At the r2SCAN + Landauer transport level, the Σ17 (223)[1-10] symmetric tilt grain boundary in CsCl-type NiAl (remark: this method missed its lab check on pure metals' clean boundaries) shows an AR of 0.632 fΩ m², a mean electron reflectance of 40.3 % and a Landauer conductance divided by cross-sectional area of 0.6375 ×10¹⁵ S/m².